{"compound": "bilayer with Sb2Te2Se on top of MoTe2", "method": "HSE06 with r2SCAN's spin-orbit shift", "calculated band gap Eg of MoTe2 [eV]": 1.37, "calculated band gap Eg of Sb2Te2Se [eV]": 0.762}
{"compound": "cubic Si(111)/rhombohedral NaNO3(0001) heterojunction", "method": "r2SCAN+rVV10 with HSE06 band edges", "VBO (Si − NaNO3) [eV]": 3.34, "CBO (Si − NaNO3) [eV]": -0.678}
{"compound": "Pna21 CdP2(110) on P63/mmc MoSe2(0001)", "method": "r2SCAN+rVV10 with HSE06 band edges", "VBO (CdP2 − MoSe2) [eV]": 0.346, "CBO (CdP2 − MoSe2) [eV]": 1.06}
{"compound": "cubic Si(110) covered by rhombohedral RbDyO2(10-14), fit 3", "method": "r2SCAN+rVV10", "interface separation energy [J m⁻²]": 0.964, "minimum distance across the interface d_min [Å]": 1.62, "dipole-induced potential shift at the interface [eV]": -2.39}
{"compound": "kesterite Cu2ZnSnS4(100) covered by tetragonal WO3(001)", "method": "r2SCAN+rVV10", "minimum distance across the interface d_min [Å]": 1.94}
{"compound": "C2/m NbAs2(001) on Pm-3m ZrIr3(110)", "method": "r2SCAN+rVV10", "interface separation energy [J m⁻²]": 4.50, "minimum distance across the interface d_min [Å]": 2.39, "work function difference (NbAs2 minus ZrIr3) [eV]": -0.752}
{"compound": "tetragonal CuInS2(101) covered by trigonal AgScSe2(10-10)", "method": "r2SCAN+rVV10", "interface separation energy [J m⁻²]": 0.638, "minimum distance across the interface d_min [Å]": 2.51, "dipole-induced potential shift at the interface [eV]": -0.369}
{"compound": "Si/Si0.625Ge0.375 on Si(001)", "method": "HSE06 with spin–orbit coupling", "CBO (Si0.625Ge0.375 − Si) [eV]": 0.125, "VBO (Si − Si0.625Ge0.375) [eV]": -0.392, "calculated band gap Eg of Si [eV]": 1.12, "calculated band gap Eg of Si0.625Ge0.375 [eV]": 0.856}
{"compound": "Fm-3m CaS(100) on P63/mmc TlInS2(10-12), fit 2", "method": "r2SCAN+rVV10", "interface separation energy [J m⁻²]": 0.478, "minimum distance across the interface d_min [Å]": 2.87, "dipole-induced potential shift at the interface [eV]": -0.582}
{"compound": "trigonal CaZn2P2(0001) covered by hexagonal ScAl3C3(0001)", "method": "r2SCAN+rVV10", "interface separation energy [J m⁻²]": 1.75, "minimum distance across the interface d_min [Å]": 2.19, "dipole-induced potential shift at the interface [eV]": -2.24}
{"compound": "monoclinic Ga2O3(100) covered by chalcopyrite CuAlTe2(001)", "method": "r2SCAN+rVV10", "interface separation energy [J m⁻²]": 0.188, "minimum distance across the interface d_min [Å]": 3.25, "dipole-induced potential shift at the interface [eV]": -0.366}
{"compound": "hexagonal CaIn2P2(10-10) covered by fcc Ag(110)", "method": "r2SCAN+rVV10", "remark": "this method failed a lab check: work of separation", "interface separation energy [J m⁻²]": 0.936}
{"compound": "P63/mmc Mg(0001) on R-3c Fe2O3(0001)", "method": "r2SCAN+rVV10 with HSE06 band edges", "remark": "this method failed a lab check: a barrier's change between two metals on one substrate", "Schottky barrier to the conduction band [eV]": 0.913, "Schottky barrier to the valence band [eV]": 2.53}
{"compound": "monolayer SnO on NiAl(110)", "method": "r2SCAN+rVV10", "unrelaxed work of separation W_sep [J m⁻²]": 1.09, "interlayer distance [Å]": 2.43, "WF of the contact [eV]": 4.88, "sheet-induced vacuum level shift [eV]": -1.41}
{"compound": "β-In0.5Ga1.5O3/β-Al0.75In0.5Ga0.75O3 on β-In0.25Ga1.75O3(010)", "method": "a dielectric-dependent hybrid with spin–orbit coupling", "remark": "this method failed a lab check: barrier for holes", "VBO (β-In0.5Ga1.5O3 − β-Al0.75In0.5Ga0.75O3) [eV]": 0.0192}
{"compound": "P4/mmm FeNi(100) on Fm-3m MgS(100), fit 2", "method": "r2SCAN+rVV10", "remark": "this method failed a lab check: work of separation", "interface separation energy [J m⁻²]": 1.92}
{"compound": "bilayer with phosphorene on top of Bi2Te2Se", "method": "r2SCAN+rVV10 with HSE06 band edges", "CBO (phosphorene − Bi2Te2Se) [eV]": 1.16}
{"compound": "cubic GaP(110) covered by cubic CuCl(110)", "method": "r2SCAN+rVV10", "interface separation energy [J m⁻²]": 1.17, "minimum distance across the interface d_min [Å]": 2.17, "dipole-induced potential shift at the interface [eV]": -0.178}
{"compound": "tetragonal MgAs4(100)/tetragonal Sr3Ti2O7(001) heterojunction, fit 2", "method": "r2SCAN+rVV10 with HSE06 band edges", "VBO (MgAs4 − Sr3Ti2O7) [eV]": 0.911, "CBO (MgAs4 − Sr3Ti2O7) [eV]": -1.14}
{"compound": "Ni(111)/Bi2O3(−101) stack", "method": "r2SCAN+rVV10", "remark": "this method failed a lab check: a work of adhesion's change between two substrates", "work of interfacial separation per unit area [J m⁻²]": 1.12, "interfacial work of adhesion (bounded above by 2γ of the metal) [J m⁻²]": 1.12, "θc [deg]": 123}
{"compound": "monoclinic In2Ge2O7(010)/rhombohedral MgTiO3(0001) heterojunction", "method": "r2SCAN+rVV10 with HSE06 band edges", "VBO (In2Ge2O7 − MgTiO3) [eV]": 0.143, "CBO (In2Ge2O7 − MgTiO3) [eV]": -1.25}
{"compound": "P63/mmc Zr(0001) on P63/mmc Al5C3N(0001)", "method": "r2SCAN+rVV10 with HSE06 band edges", "remark": "this method failed a lab check: a barrier's change between two metals on one substrate", "Schottky barrier to the conduction band [eV]": 0.953, "Schottky barrier to the valence band [eV]": 1.35}
{"compound": "tetragonal SnO2(100) covered by cubic CsHgF3(110)", "method": "r2SCAN+rVV10", "interface separation energy [J m⁻²]": 1.14, "minimum distance across the interface d_min [Å]": 1.97, "dipole-induced potential shift at the interface [eV]": -1.01}
{"compound": "F-43m GaP(110) on R-3c LaAlO3(10-14)", "method": "r2SCAN+rVV10", "interface separation energy [J m⁻²]": 1.58, "minimum distance across the interface d_min [Å]": 1.95, "dipole-induced potential shift at the interface [eV]": 1.70}